r²SCAN+rVV10 predicts that ZrO2 (polar orthorhombic, No. 29) doped with Mg and Mo on 6.25% and 6.25% of the cation sites respectively (unstressed, one Zr28Mg2Mo2O64 SQS, +P to −P along the lowest unconstrained path located, 32 f.u. switched) (remark: the saddle is unconfirmed) has a V‡ per cation site of 34.15 Å³ and a calculated band gap (at the transition state) of 2.41 eV. r²SCAN+rVV10 with HSE06 band edges gives C replacing Sb (C_{Sb}) in stibnite (Sb2S3) (4c site, 5-fold coordinated by sulfur, average site–S distance 2.70 Å) (remark: this method missed its lab check) an E(+/0) - E_VBM of 1.29 eV, an E_CBM - E(+/0) of 0.54 eV, an E(0/−) - E_VBM of 1.56 eV and an E_CBM - E(0/−) of 0.27 eV. r²SCAN ΔSCF predicts that vanadium replacing Si next to S replacing C in 4H-SiC (4H polytype, charge +3, on the C site with 4 Si at 1.89 Å and the Si site with 4 C at 1.88 to 1.89 Å, atom: C with 3 Si at 1.89 to 1.92 Å and 1 V at 1.90 Å, 1.9 Å from the defect) (remark: such values missed their lab check) has a ΔEB(C 1s) relative to the same site in the perfect lattice of 1.19 eV, a C 1s core-level binding energy shift relative to the average over C sites in the perfect crystal of 1.16 eV, a C 1s initial-state CLS vs. the equivalent site in defect-free bulk of 1.60 eV and a final-state relaxation contribution to the C 1s BE shift from the perfect-lattice value at the same site of -0.41 eV. r²SCAN on r²SCAN+rVV10 geometries predicts that an N atom (in C4H13N2Si; bonded to 2 C and Si) of the adsorbed product of the step SiH(NMe2)3 → SiH(NMe2)2* + NMe2* on bare w-ZnO(10-10) (adsorption density 0.75 nm⁻²) (remark: the product may have lower forms) has an initial-state Bader charge of N (no core hole) of -1.58 e, a final-state partial charge on N from Bader analysis, including the charge of the core hole of -1.35 e and a change in adsorbate Bader electron population from the ground state to the core-hole state (overestimates electron transfer) of 0.14. PBE0-D3(BJ) on a saddle from the learned potential OrbMol-v2 gives the bimolecular oxidative-addition reaction between RuH2(PF3)3(g) and NH3(g) producing RuH3(NH2)(PF3)3(g) (remark: not checked against measurements; DFT didn't confirm this saddle) an E(TS) − E(separated reactants), triplet path of 291.2 kJ/mol. rev-vdW-DF2 on r²SCAN+rVV10 geometries predicts that the reaction Zn-O + H2 → Zn-H + H-O of one molecule with one Zn-O bond in amorphous phase of InGaZnO4 (local environment of one typical 1.99 Å bond: 4 O around the attacked Zn, 3 Zn and 1 In around the departing O, with angles of 107°, 108° and 126° to the bond at the latter) (remark: not checked against measurements; a learned potential made the glass; the search is unsure in glasses with a metal) has an encounter complex energy relative to the infinitely separated molecule and glass of 0.86 eV. r²SCAN on r²SCAN+rVV10 geometries predicts that a C atom (bonded to O and Ru) of intact adsorbed tricarbonyl(1,3-cyclohexadiene)ruthenium on bare Cu(111) (coverage 1.14 per nm²) (remark: partly dissociated, with a bond stretched by over 18%; at best metastable, as a reacted form is lower) has a final-state partial charge on C from Bader analysis, including the charge of the core hole of 0.32 e. G0W0@ωB97X-D3(BJ)//ωB97X-D3(BJ) gives gaseous GeMe3(acac) (name: (acetylacetonato)trimethylgermane) an ionisation energy of occupied level 19, counted from the highest, degenerate levels grouped of 19.3 eV. ωB97M-V/SMD//B3LYP-D4 with 12 explicit outer waters predicts that the reaction of [Zr(OH)2(H2O)6]²⁺ with C6H6O3 in water to give [Zr(C6H5O3)(OH)(H2O)4]²⁺ and 3 H2O (ligand, in any protonation state: maltolate) (remark: not checked against measurements, and ωB97M-V/SMD's mean absolute error on binding constants is 2.5 log units) has a logarithm of the equilibrium constant (log_10 K) at 25 °C of 6.7 and a standard reaction Gibbs energy at 25 °C of -38.3 kJ/mol. r²SCAN on HSE06 geometries gives a N–La defect pair (N_{O}–La_{Zr}) in hafnium zirconium oxide HfZrO4 (Pc, no. 7) (polar orthorhombic phase, Hf and Zr in alternate (001) planes, charge +1, spin 1/2, on the O site with 2 Hf and 2 Zr at a mean 2.19 Å, about C1 symmetry, nucleus: N with 1 O at 1.35 Å, 1 Hf at 2.14 Å, 1 Zr at 2.17 Å and 1 La at 2.67 Å, part of the defect and with the most spin) (remark: in a test radical the isotropic part was over 25% off the all-electron value) an isotropic ¹⁴N hfcc of 44.4 MHz and an axial part b of the ¹⁴N hyperfine interaction (A∥ = a_iso + 2b) of 35.7 MHz. rev-vdW-DF2 predicts that the band of the wag of NH2 bonded to Hf and Si (one mode per cell) at the reacting site after the step N-H* + Hf(NEtMe)4 → N-Hf(NEtMe)3* + HNEtMe on β-Si3N4(0001) with 6.0 NH2 and 6.0 NH per nm² (1.5 nm² cell) (remark: not checked against measurements; the product may have lower forms) has an infrared intensity per cell for polarization perpendicular to the surface of 22 km/mol. r²SCAN ΔSCF gives an O atom (of a hydroxyl; neighbours Zn at 2.03 Å (which has 4 O), In at 2.22 Å (6 O), In at 2.41 Å (5 O); H at 0.980 Å; 0.98 Å from the defect) at interstitial H (charge +1; as a hydroxyl; nearest metals In at 2.4 Å, Zn at 2.4 Å, In at 2.7 Å, Zn at 2.7 Å and In at 2.7 Å) in amorphous In-Zn-O with In:Zn = 1:1 (remark: a learned potential made the glass; without the cell's charged background, about 0.2 eV higher per unit of positive charge) an O 1s XPS binding energy shift vs. the mean over O atoms in the defect-free film of 1.59 eV. rev-vdW-DF2 predicts that an ordered monolayer of the phosphonic acid C12H27O3P (R-PO(OH)2 → RPO3H* + ½ H2, R = dodecyl) on adsorbate-free Al(111) surface (areal density 3.63 nm⁻², 1-molecule supercell) (remark: this kind of calculation missed its lab check) has an adlayer thickness from the outermost atom of the uncoated surface to that of the adsorbates, disregarding hydrogen of 12.8 Å. r²SCAN gives an O atom (bonded to 3 In and 1 Ga; 3.75 Å from the defect) at an O vacancy (charge +2; the missing O was bonded to 2 In and 1 Ga; nearest metals In at 2.0 Å, In at 2.3 Å, Ga at 2.5 Å, In at 3.1 Å and In at 3.4 Å) in amorphous In-Ga-Zn-O (In:Ga:Zn = 2:1:1) (remark: such values missed their lab check; a learned potential made the glass; includes a lasting rearrangement of the glass) a nuclear quadrupole coupling constant C_Q of ¹⁷O of 1.62 MHz and an electric field gradient asymmetry parameter of 0.49. PBEsol predicts that Zn diffusion along the coincidence interface of Ru(0001) with O-terminated α-quartz SiO2(0001) (commensurate 13:4 interface supercell, rotated 13.9°, SiO2 strained -0.9%/-0.9%) (remark: the same calculation in r2SCAN missed its lab check; an idealized interface; metastable, as the host can rebuild around the defect) has a Zn interstitial(cy) energy relative to the Zn ground-state configuration there of 0.10 eV. HSE06 on r²SCAN+rVV10 geometries predicts that polar orthorhombic (Pca21) HfO2 with Sc on 6.25% of the cation sites and compensating vacancies on 1.56% of the O sites ((111) film at -2% biaxial strain, one quasi-random Hf30Sc2O63 cell, uniform polarization reversal with oxygen crossing the cation planes, through Pbcm) (remark: not checked against measurements) has a ferroelectric switching energy barrier of 173.5 meV per formula unit. r²SCAN+rVV10 gives a gain peak (mostly the S-H stretch of weakly hydrogen-bonded SH bonded to three Zn) in the infrared difference spectrum (after less before, reacting groups only, field normal to the surface, 20 cm-1 line width) of the step S-H* + HfCl4 → S-HfCl3* + HCl on zinc-blende ZnS(110) slab bearing two intact H2S, one SH and one H for every three surface Zn atoms (simulation cell of 1.2 nm²) (remark: the product may have lower forms) a harmonic vibrational wavenumber ν̃ of 2359 cm^-1. PBE0-D3(BJ) on a saddle from the learned potential OrbMol-v2 predicts that the gas-phase ligand exchange Ti(N(CH3)2)2Cl2 + AlH3 → TiH(N(CH3)2)2Cl + AlH2Cl (remark: not checked against measurements; DFT didn't confirm this saddle) has an electronic energy of the transition state for step 1 of 2 on the singlet pathway relative to the separated reactants of -73.5 kJ/mol. r²SCAN+rVV10 gives a loss peak (mostly the Ir-H stretch of IrH bonded to 9 Ir) in the infrared difference spectrum (after less before, reacting groups only, field normal to the surface, 20 cm-1 line width) of the step C5H5* + H* → CpH (earlier: CpH dissociates at a bond to H) on bare iridium (111) substrate (simulation cell of 1.0 nm²) (remark: not checked against measurements; the product may have lower forms) an IR intensity loss per cell (equivalent single line of the same peak height) of 2.5 km/mol. PBEsol gives randomly placed S atoms on Al sites in CuAl2 (I4/mcm) (6.2 per 100 lattice sites, or 9% of the Al sites) (remark: many defects may have changed form on relaxing) a typical nearest-neighbor distance d(S–S) of 3.71 Å, a typical shortest S–Cu distance for each S atom of 2.43 Å, a typical shortest S–Al distance for each S atom of 2.40 Å, a typical nearest-neighbor distance d(Cu–Cu) of 2.43 Å, a typical shortest Cu–Al distance for each Cu atom of 2.51 Å and a typical nearest-neighbor distance d(Al–Al) of 2.71 Å. transition-state theory with Eckart tunneling on PBE0-D3(BJ)//ωB97X-D3(BJ) predicts that the ligand redistribution SiH2(CH3)2(g) + BH3(g) → SiH3CH3(g) + BH2CH3(g) (remark: not checked against measurements) has a log10 rate constant (cm3 molecule-1 s-1, 100 °C, high-P limit) of -18.5, a log10 rate constant (cm3 molecule-1 s-1, 200 °C, high-P limit) of -17.4, a log10 rate constant (cm3 molecule-1 s-1, 300 °C, high-P limit) of -16.7 and a log10 rate constant (cm3 molecule-1 s-1, 400 °C, high-P limit) of -16.2. TASK gives As substituting for Ga near the interface of Al2O3 on In0.5Ga0.5As(110) (distance 5.0 Å into In0.5Ga0.5As from interface 2, (110) lower face of In0.5Ga0.5As meeting Al2O3, site coordinated by 4 As) (remark: one site in one model; the same calculation in HSE06 missed its lab check) an energy of the +2/+1 transition level relative to the valence-band edge of In0.5Ga0.5As of 0.03 eV and an energy of the +1/0 transition level relative to the valence-band edge of In0.5Ga0.5As of 0.40 eV. r²SCAN+rVV10 predicts that Gd/F co-doped o-HfO2 (nonpolar Pbcn, Gd on 12.5% of cation sites, F on 6.25% of anion sites) (cell and ions relaxed to zero stress, single Hf28Gd4O60F4 SQS cell) has a CN_eff(Gd) of 6.7, a mean bond length around Gd of 2.303 Å, a CN_eff(Hf) of 5.8, a mean bond length around Hf of 2.085 Å, a CN_eff(O) of 2.9 and a mean bond length around O of 2.095 Å. LC-ωPBE-D3(BJ)/SMD//B3LYP-D4 gives the aqueous cleavage of the Si-H bond of Si(OH)-H on an edge of a ten-atom cage cut from silicon and capped with H, as on a (100) face (a cluster model of silicon) by acid hydrolysis with H3O⁺ (3 further explicit waters, etchant at 1 mol/L, direct path with no adduct) (remark: this method missed its lab check; the change with temperature is unreliable; probably too high, as the hydronium must stay beside the bond) a per-bond log10 TST rate (rate in s⁻¹) for 1 M etchant at T = 80 °C of -5.7 and a per-bond log10 TST rate (rate in s⁻¹) for 1 M etchant at T = 160 °C of -4.0.